Simulation summary

crystal; case; theory; remark; shortest edge of the pseudocubic cell [Å]; middle edge of the pseudocubic cell [Å]; longest edge of the pseudocubic cell [Å]
Ti-doped monoclinic ZrO2 (P21/c) with 6.25% of cation sites substituted; epitaxially strained to the (001) plane of the polar phase at +3% biaxial strain, in its own lowest-energy orientation, single Zr30Ti2O64 SQS; DFT-PBEsol; not checked against measurements; 5.086; 5.181; 5.406
Hf0.5Zr0.5O2 in the tetragonal P42/nmc phase with 6.25% germanium substitution on the cation sublattice; epitaxially strained to the (111) plane of the polar phase at 0% biaxial strain, in its own lowest-energy orientation, single Hf15Zr15Ge2O64 SQS; r2SCAN+rVV10; not checked against measurements; 5.043; 5.063; 5.210